Simulation summary

Crystal, System, Theory, Remark, Result
one CH4 molecule on free-standing monolayer h-BN with a six-atom hole (one ring) whose 6 rim atoms each carry one H, in its physisorption well on the way out, r²SCAN+rVV10, -, theoretical HOMO–LUMO gap at the Γ point in a periodic sheet of 72 atoms 4.96 eV
single Ne atom on a pristine freestanding 1H-MoS2 monolayer, in its well within the opening, HSE06-D3(BJ) on r²SCAN+rVV10 geometries, -, theoretical HOMO–LUMO gap at the Γ point in a periodic sheet of 81 atoms 1.34 eV
one H2 molecule on free-standing pristine monolayer InSe, in its well within the opening, HSE06-D3(BJ) on r²SCAN+rVV10 geometries, -, theoretical HOMO–LUMO gap at the Γ point in a periodic sheet of 64 atoms 2.33 eV
one H2 molecule on free-standing monolayer 1H-WS2 with one S vacancy in the upper face, dissociated and chemisorbed, HSE06-D3(BJ) on r²SCAN+rVV10 geometries, "one such state, which may not be the lowest", theoretical HOMO–LUMO gap at the Γ point in a periodic sheet of 80 atoms 1.78 eV
single CH4 molecule on pristine free-standing 2D SiO2 (hexagonal bilayer), in its well within the opening, r²SCAN+rVV10, -, theoretical HOMO–LUMO gap at the Γ point in a periodic sheet of 84 atoms 6.20 eV